In the lab, CdS (P63mc) shows a defect level below the conduction band of 35.1 meV (for F, donor). With HSE06 + a hydrogenic model with r2SCAN's band mass, we obtain for the point defect F_S in hexagonal CdS (remark: this method missed its lab check) a transition level above valence band (+1/0) of 2.20 eV and a transition level below conduction band (+1/0) of 0.03 eV.